{"formula": "monoclinic Al6Cu", "sg": "C2/m", "xc": "LDA", "theoretical band gap [eV]": 0.00}
{"formula": "Ni2GaBi", "sg": "Pmn21", "case": "(100) surface, 8.1 Å film", "xc": "PBE", "theoretical band gap [eV]": 0.00}
{"formula": "orthorhombic As3BIn2 (100) surface", "sg": "Imm2", "case": "9.8 Å thin film", "xc": "r2SCAN", "theoretical band gap [eV]": 0.99}
{"formula": "quartz (O2Si)", "sg": "P3_121", "case": "(0001)-oriented surface, 7.3 Å thin film", "expt.": "bulk O2Si (hexagonal, P3121): band gap 8.9 eV (direct)", "xc": "HSE06@PBE", "theoretical band gap [eV]": 5.53}
{"formula": "Zn3SSe2", "sg": "P63mc", "xc": "RPBE", "theoretical band gap [eV]": 1.36}
{"formula": "trigonal AlGaNP (11-20) surface", "sg": "P3m1", "case": "8.9 Å thin film", "xc": "HSE06", "theoretical band gap [eV]": 1.42}
{"formula": "chalcopyrite CuSe2Tl (110) surface", "case": "6.2 Å thin film", "xc": "HSE06", "theoretical band gap [eV]": 0.84}
{"formula": "tetragonal ordered Hf0.5Zr0.5SiO4", "sg": "I-4m2", "xc": "PBE0", "theoretical band gap [eV]": 7.42}
{"formula": "monoclinic ordered Mg0.25Cd0.25Zn0.5Se0.75S0.25", "sg": "Cm", "xc": "PBE0", "theoretical band gap [eV]": 3.14}
{"formula": "tetragonal C2TaV (110) surface", "sg": "P4/mmm", "case": "8.6 Å thin film", "xc": "LDA", "theoretical band gap [eV]": 0.00}
{"formula": "tetragonal AsB2N", "sg": "P-4m2", "xc": "r2SCAN", "theoretical band gap [eV]": 0.15}
{"formula": "triclinic ordered Cd0.5Zn0.5Al1.5Ga0.5O4", "sg": "P-1", "xc": "HSE06@PBE", "theoretical band gap [eV]": 3.56}